triclinic DyPSe₃S (space group P1̄), Zr_Dy
functional: HSE06 hybrid DFT
remark: 4f levels left out
E(+/0) - E_VBM: 1.48 eV
donor ionization energy (+/0): 0.65 eV

monoclinic lanthanum(III) molybdate (110) (space group C2/c), top layer O, then a half layer of O, MoO, a half layer of O and O, from the bulk band edges
functional: HSE06 hybrid DFT
ionisation energy: 9.2 eV